When the Bi2SmLi3(11-20) surface (P-3m1) (thickness t = 4.7 Å) is calculated with PBEsol, the average nearest-neighbor distance is 2.880 angstrom, the extent of the slab's atomic coordinates along the surface normal is 3.015 angstrom and the shortest interatomic distance is 2.816 angstrom.